r2SCAN gives AgNb (P4/nmm) (+0.5% equibiaxial strain in (001)) a calculated bandgap energy of 0.00 eV.
r2SCAN+D3(BJ) gives ordered InSe0.875S0.125 (Pm) a formation energy of -0.67 eV per atom.
PBE gives a sheet of PtHf4S8TeSe (both in-plane lattice constants changed by +2.25%) an ionization potential of 5.33 eV.
PBE predicts that TiNbN2 (P4/mmm) (-0.75% biaxial strain in the (001) plane) has a mean atomic volume of 10.1 A^3/atom.
PBE predicts that Fe (I4/mmm) has a near-Fermi-level density of states (DOS, window half-width ≈ 0.4 eV) of 1.266 states/eV per atom and a maximum site-projected spin moment of 1.581 μ_B. When Fe (γ, Fm-3m) is measured, the ordered moment is 0.7 μB (for Fe, neutron diffraction).
PET-OMat-S (machine-learned potential) gives ordered Sc0.4In0.2Al0.4N (C2/m) (-0.5% equibiaxial strain in (010)) a strain-induced change in total energy of 0.753 meV per atom and a half-trace of the in-plane stress tensor (compression negative) of -2.242 GPa.
PBE gives B2 CoFe (Pm-3m) (-1% biaxial strain in the (001) plane) a near-Fermi-level density of states (DOS, window half-width ≈ 0.2 eV) of 0.731 states/eV per atom, a mean Fermi speed of 3.784 10⁵ m/s, a spin polarization near EF of -57.12 %, a maximum site-projected spin moment of 2.768 μ_B, a strain-induced change in total energy of 2.110 meV per atom and a half-trace of the in-plane stress tensor (compression negative) of -2.655 GPa. Experimentally, unstrained CoFe (Pm-3m) has an ordered moment of 2.9 μB (for Fe).
SevenNet-0 (machine-learned potential) gives NiPd2CoGe4 (Pm) (ε_[001] = -1.5%, uniaxial) (remark: doubtful: it relaxed to a cell whose proportions differ from the given one's by over 8%) a strain-induced change in total energy of 0.614 meV per atom and an axial stress under uniaxial loading (tensile positive) of -0.838 GPa.
PBE gives SbFeO3 (R3m) (+0.75% uniaxial strain along [0001]) a magnetic moment per atom of 0.00 μB/atom.
PET-MAD-S 1.6 (machine-learned potential) gives AlZn (P-6m2) (remark: without LO-TO splitting) a highest Γ-point phonon frequency of 237 cm⁻¹.
HSE06@PBE predicts that ordered Hf0.5Zr0.5Se2 (C2/m) (+0.5% equibiaxial strain in (100)) (remark: doubtful: the step to a band edge, which was taken from another method's bands, may not hold here) has a calculated minimum direct band gap of 0.979 eV.
PBE gives a sheet of TaInPCl (+1.5% biaxial strain in its plane) a mean nearest-neighbour distance of 2.542 Å, an out-of-plane distance between the outermost atoms of 5.891 Å, a shortest P–neighbor distance in the first coordination shell of 2.472 Å and a maximum first-shell bond length around phosphorus of 2.638 Å.